Computed values

Within r²SCAN with half a core hole, an O atom (neighbours Zn at 2.01 Å (which has 4 O), Zn at 2.06 Å (4 O), In at 2.21 Å (5 O), In at 2.22 Å (5 O)) in non-crystalline InGaZnO$_4$ formed by cooling at 270 kelvin per picosecond (defect-free, quenched sample 8, 1 eV broadening, energy scale calibrated to ZnO's measured peak) (remark: not checked against measurements; a learned potential made the glass) is found to have a peak cross-section of the O K-edge absorption (1st of 3 peaks) of 1.44 Mb, a peak cross-section of the O K-edge absorption (2nd of 3 peaks) of 0.78 Mb and a peak cross-section of the O K-edge absorption (3rd of 3 peaks) of 0.59 Mb.

Within ωB97M-V/SMD//B3LYP-D4, the intermediate in the aqueous cleavage of the Al-N bond of AlCl2(H2O)-NHAl(OH)2(H2O) (a cluster model of AlN) by HCl (3 further explicit waters, etchant at 1 mol/L, its parts already together, a path on which the metal first binds the new group; at this point: with the bond whole and a new group other than water on the metal) is found to have a Al-N Wiberg bond order (bond to the leaving group) of 0.44, an intrinsic atomic orbital charge on the central Al of 1.09 e and an intrinsic atomic orbital charge on the leaving N of -1.03 e.

Within HSE06 on r²SCAN geometries, a Zn atom (bonded to 4 O; 3.49 Å from the defect) at an O vacancy (charge +2; the missing O was bonded to 1 Ga and 2 Zn; nearest metals Zn at 1.8 Å, Zn at 1.8 Å, Ga at 2.9 Å, Zn at 3.1 Å and Zn at 3.5 Å) in a-GaZnO (Ga:Zn = 1:5) (remark: such values missed their lab check; a learned potential made the glass) is found to have a quadrupole coupling C_Q of ⁶⁷Zn of 22.2 MHz.

An O atom (in C3H9O5Si; bonded to O and C) of the adsorbed product of the step O-SiMe(OMe)2* + O3 → O-Si(OMe)2(OOOMe)* (earlier: SiMe(OMe)3 binds at O-H and loses OMe as MeOH) on α-cristobalite SiO$_2$(101) slab with single (Q3) silanols at a coverage of 4.9 nm⁻² (coverage 0.61 per nm²) was studied in r²SCAN ΔSCF on r²SCAN+rVV10 geometries (remark: its lab check passed, but had no case like this; the product may have lower forms), where its initial-state part of the O 1s shift (relative to the substrate's own line) equals 2.13 eV.

A gain peak (mostly the Si-H stretch of SiH bonded to Si) in the infrared difference spectrum (after less before, reacting groups only, field normal to the surface, 20 cm-1 line width) of the step SiH2Cl* → SiH* + HCl(g) (at two bonded surface atoms (Si-SiH2Cl and Si-H)) on otherwise H-covered Si(110) (1.3 nm² cell) was studied in r²SCAN+rVV10 (remark: not checked against measurements; the product may have lower forms), where its infrared intensity gained (per cell, as that of one line of the same height) equals 8.4 km/mol.

Within LDA on r²SCAN+rVV10 geometries, a 180° domain wall of (010) orientation in Hf$_{0.944}$La$_{0.028}$Ta$_{0.028}$O$_2$ in its polar orthorhombic Pca2_1 structure (with the tetragonal pattern kept and the polar layers in register, one random arrangement of 216 sites) (remark: not checked against measurements; a layer may have turned towards the monoclinic phase) is found to have a wall energy of 469 mJ/m².

Within RPBE//r²SCAN+rVV10, the reaction O(surface) + Cl2(g) → 2 Cl(surface) + 1/2 O2(g) on initially bare amorphous Al2O3, after replacing 5.4 O per nm² by 2 Cl each (1.11 nm² cell) (remark: not checked against measurements; a rebuilt layer, which a real surface needn't reach; one patch of a glass that a learned potential made) is found to have a mean reaction energy (from zero up to this coverage) of 0.04 eV.

Within r²SCAN, KTaO3 (Pm-3m) (cubic perovskite structure, in tension along [110], other stresses relaxed) (remark: run without spin, though a magnetic state lies lower at the highest stress; past the first instability in r2SCAN) is found to have a distance between the K-O neighbours that the load stretches most (at 45% tensile strain) of 4.091 Å.

COOH adsorbed on the (0001) surface of ruthenium precovered with 1.3 hfac per nm² (1.59 nm² cell, hfac: hexafluoroacetylacetonate) was studied in rev-vdW-DF2 (remark: this method missed its lab check on clean surfaces), where its formation energy (against H2O(g), CH4(g) and H2(g)) equals 0.93 eV.

Within r²SCAN on HSE06 geometries, the Ca-N pair (Ca$_{Hf}$–N$_{O}$) in monoclinic hafnium oxide (P2$_1$/c, monoclinic) (charge 0, spin 1/2, on the O site with 3 Hf at a mean 2.08 Å, about C1 symmetry, nucleus: Hf with 7 O at 2.07 to 2.24 Å and 1 N at 2.28 Å, 2.28 Å from the atom with the most spin) is found to have a net spin on the atom (in its Voronoi cell) of -0.010 electrons.

Ni(CH2CHCH)Cp adsorbed on Al-terminated NiAl(100) was studied in RPBE//rev-vdW-DF2 (remark: the same calculation in rev-vdW-DF2 missed its lab check), where its formation energy (against Ni(s), CH4(g) and H2(g)) equals 8.78 eV.

an Ca atom inserted into amorphous In$_2$O$_3$ (Fermi level at mid-gap) was studied in PBEsol on r²SCAN geometries (remark: not checked against measurements; a learned potential made the glass), where its most stable charge state equals 2 e.

Within RPBE, magnesium aluminate (Fd$\bar{3}$m, cubic) (spinel structure, in tension along [111], other stresses relaxed) is found to have a true tensile stress (at 1% tensile strain) of 3.27 GPa, a true tensile stress (at 2.5% tensile strain) of 8.08 GPa, a true tensile stress (at 5% tensile strain) of 15.7 GPa, a true tensile stress (at 7.5% tensile strain) of 22.8 GPa, a true tensile stress (at 10% tensile strain) of 29.1 GPa and a true tensile stress (at 12.5% tensile strain) of 34.2 GPa.

An O atom (bonded to 4 In; 3.77 Å from the defect) at interstitial H (charge -1; as a hydroxyl; nearest metals In at 2.5 Å, In at 2.6 Å, In at 2.8 Å, In at 3.0 Å and In at 3.3 Å) in amorphous In-Ga oxide (In:Ga = 3:1) was studied in HSE06 on r²SCAN geometries (remark: such values missed their lab check; a learned potential made the glass; it may ionize in a larger cell; metals trap two of the electrons, and in HSE06 such forms are almost never as stable as charge +1), where its quadrupole coupling C_Q of ¹⁷O equals -2.50 MHz.

Within r²SCAN, platinum cobaltate delafossite (remark: not checked against measurements) is found to have a share of the Fermi surface area (open sheets) of 100 %.

The Li-H pair (Li$_{Ga}$–H$_{i}$) in β-gallium oxide (charge -1, on the Ga site with 4 O at 1.84 to 1.87 Å, atom: O with 1 H at 0.97 Å, 2 Ga at 1.99 Å and 1 Li at 2.05 Å, 1.0 Å from the defect) was studied in PBEsol ΔSCF on r²SCAN geometries (remark: such values missed their lab check), where its core-level O 1s binding-energy shift (relative to the same site in the perfect crystal) equals 1.06 eV and its core-level O 1s binding-energy shift (relative to the mean over O's sites in the perfect crystal) equals 0.84 eV.